When ordered Ta0.5Nb2.5Fe [I4/mmm] is calculated with DFT (PBEsol), the volume per atom is 15.8 A^3/atom. We ran DFT (r2SCAN) on Zr2MoPd [P4/mmm] (same cell size and shape as Ta2MoPd) (remark: without LO-TO splitting) and found that its ω_max(Γ) is 272 cm^-1. When MgLa2FeO6 [R-3] is calculated with hybrid DFT (HSE06), the highest spin moment of any atom is 1.868 μB. When Zr6InSi [Pm-3] is calculated with DFT (r2SCAN) (remark: doubtful), the dimensionless electron–phonon coupling λ_el-ph is 1.105 and the mean free path of electrons at room temperature is 1.165 nm. We ran DFT (PBEsol) on rock salt YSe [Fm-3m] and found that its DOS near E_F (about ±0.4 eV) is 0.486 states/eV per atom and its highest zone-center phonon frequency of the computed cell is 212.9 cm^-1. When Sn3TeS2Se3 [P3m1] is calculated with r2SCAN+rVV10, the DOS near E_F (about ±0.2 eV) is 0.141 states/eV per atom. When GaAlPSb [Pmm2] is calculated with rMGGAC, the directionally averaged hole effective mass (harmonic mean) is 0.245 m₀. We ran DFT (PBEsol) on CaPt3P [P4mm] and found that its elastic modulus C33 is 288.5 GPa, its elastic modulus C44 is 61.83 GPa, its orientationally averaged unscreened plasma frequency is 4.883 eV, its ω_p (basal plane) is 4.178 eV, its bare c-axis plasma frequency ω_p,c is 6.050 eV and its ρ × λ (directional average) is 12.61 10⁻¹⁶ Ω m².